First-principles data

Task: estimate the HSE06 on r2SCAN geometries result for interstitial C at the full screw dislocation core in silicon [Fd-3m] (Burgers vector 1/2⟨110⟩, line along ⟨110⟩, core structure: glide set, reconstructed with a double period, one defect per 15.4 Å of line) (remark: the same calculation in r2SCAN missed its lab check).
Answer: E_b to the dislocation (E_b > 0 attractive), E_F − E_VBM = 0.22 eV 2.15 eV and E_b to the dislocation (E_b > 0 attractive), E_F − E_VBM = 0.95 eV 2.26 eV

Task: estimate the HSE06 on r2SCAN geometries result for B on Ge's site at the perfect screw dislocation in Ge [Fd-3m] (Burgers vector 1/2⟨110⟩, line along ⟨110⟩, core structure: glide set, reconstructed with a double period, one defect per 16.1 Å of line) (remark: the same calculation in r2SCAN missed its lab check in Si; an electronic state is unsure).
Answer: E_b to the dislocation (E_b > 0 attractive), E_F − E_VBM = 0.17 eV 0.07 eV and E_b to the dislocation (E_b > 0 attractive), E_F − E_VBM = 0.42 eV 0.07 eV

Task: estimate the DFT-r2SCAN result for interstitial Si at the C core of the basal 30° Shockley partial in SiC [P63mc] (4H polytype, Burgers vector 1/3⟨1-100⟩, line along ⟨11-20⟩, glide plane (0001), core structure: glide set, with its core atoms paired along the line, one defect per 12.3 Å of line) (remark: this method missed its lab check in Si; the core shifts or is rebuilt, so it depends on the defects' spacing).
Answer: defect–dislocation binding energy at midgap E_F, q = 0 at the core and q = +2 in the bulk, positive for attraction 6.22 eV, dislocation binding energy of the defect with charge +2, positive if attractive 5.54 eV, dislocation binding energy of the defect with charge +1, positive if attractive 6.88 eV and dislocation binding energy of the defect with charge 0, positive if attractive 7.22 eV

Q: What does DFT-r2SCAN give for C_Ga substitutional defect at a 90° Shockley partial with Ga core in gallium arsenide [F-43m] (Burgers vector 1/6⟨112⟩, line along ⟨110⟩, glide plane (111), core structure: glide set, with the double-period reconstruction, one defect per 16.0 Å of line) (remark: this method missed its lab check in Si; includes the potential of a charged line, which depends on the cell)?
A: The E_b to the dislocation (E_b > 0 attractive), E_F − E_VBM = 0.21 eV is 1.23 eV and the E_b to the dislocation (E_b > 0 attractive), E_F − E_VBM = 0.82 eV is 1.23 eV.

Q: What does DFT-r2SCAN give for H_i at the mixed-type threading dislocation (b = a+c) in gallium nitride [P6_3mc] (Burgers vector b = 1/3⟨11-23⟩, ξ ∥ [0001], glide plane (1-100), most stable core structure found, defect spacing of 10.4 Å along the dislocation line) (remark: this method missed its lab check in Si; may not be converged with the cell's size)?
A: The dislocation binding energy of the defect with charge +1, positive if attractive is 2.32 eV and the dislocation binding energy of the defect with charge -1, positive if attractive is 3.45 eV.

Task: estimate the DFT-PBEsol result for Ru_Rh at the 60° 1/2⟨110⟩ dislocation in rhodium [Fm-3m] (dislocation with b = 1/2⟨110⟩ lying along ⟨110⟩ in the (111) slip plane, defect–image distance 8.0 Å along the line) (remark: the same calculation in r2SCAN missed its lab check in other metals; only the best place tried, as it's hardly bound or is repelled).
Answer: defect–dislocation binding energy, positive for attraction 0.01 eV

Task: estimate the RPBE on PBEsol geometries result for substitutional Ru (Mo site) at the 1/2⟨111⟩ dislocation of screw character in molybdenum [Im-3m] (b = 1/2⟨111⟩, line direction ⟨111⟩, defect spacing of 8.1 Å along the line) (remark: the same calculation in r2SCAN missed its lab check in other metals).
Answer: defect–dislocation binding energy, positive for attraction 0.54 eV

Task: estimate the r2SCAN on PBEsol geometries result for gallium on the ruthenium site at the prism-plane a-type edge dislocation in ruthenium [P6_3/mmc] (b = 1/3⟨11-20⟩, line direction [0001], slip plane (1-100), one defect per 8.5 Å of dislocation line) (remark: this method missed its lab check in other metals).
Answer: defect–dislocation binding energy, positive for attraction 1.11 eV

Task: estimate the DFT-PBEsol result for Al on W's site at the 1/2⟨111⟩ edge dislocation in W [Im-3m] (Burgers vector 1/2⟨111⟩, line along ⟨112⟩, glide plane (110), one defect per 7.7 Å of line) (remark: the same calculation in r2SCAN missed its lab check).
Answer: defect–dislocation binding energy, positive for attraction 0.71 eV

Q: What does RPBE on PBEsol geometries give for Nb_Au at the 60° 1/2⟨110⟩ dislocation in gold [Fm-3m] (dislocation with b = 1/2⟨110⟩ lying along ⟨110⟩ in the (111) slip plane, defect–image distance 8.7 Å along the line) (remark: the same calculation in r2SCAN missed its lab check in other metals; only the best place tried, as it's hardly bound or is repelled)?
A: The defect–dislocation binding energy, positive for attraction is -0.07 eV.